Calculations on Cu3Au-type Pt3Ge with r2SCAN yield a magnetic moment per atom of 0.00 μ_B/atom. With r2SCAN, we obtain for Os13Mn3 (Amm2) a magnetic moment per atom of 0.12 μ_B/atom. With r2SCAN, we obtain for In3SeS3 (I-43m) a magnetic moment per atom of 0.00 μ_B/atom. Calculations on Sr7Cu8MgO16 (I-4m2) with r2SCAN+U yield a magnetic moment per atom of 0.00 μ_B/atom. Calculations on Nb7PtLi24O32 (R3m) with r2SCAN (remark: the magnetic order is undecided) yield a magnetic moment per atom of 0.02 μ_B/atom. With r2SCAN+rVV10, we obtain for AlScB4 (Cmmm) a magnetic moment per atom of 0.00 μ_B/atom. Calculations on Al8PdSi7O28 (P1) with r2SCAN yield a magnetic moment per atom of 0.09 μ_B/atom. Calculations on Ca3Co4Ge4 (I-43m) with r2SCAN yield a magnetic moment per atom of 0.00 μ_B/atom. Calculations on InS (P63/mmc) with r2SCAN+rVV10 yield a magnetic moment per atom of 0.00 μ_B/atom. With r2SCAN, we obtain for Ac2O3 (Ia-3) a magnetic moment per atom of 0.00 μ_B/atom. With r2SCAN, we obtain for MgLiBN2 (I-4m2) a magnetic moment per atom of 0.00 μ_B/atom. With r2SCAN+rVV10, we obtain for AgMg2InTe4 (I-42m) a magnetic moment per atom of 0.00 μ_B/atom.